Calculated properties

Ca$_{2}$FeSbO$_{6}$ [P2$_{1}$/m] was studied in DFT (PBE) (remark: not the ground state), where its maximum site-projected spin moment equals 3.822 μB.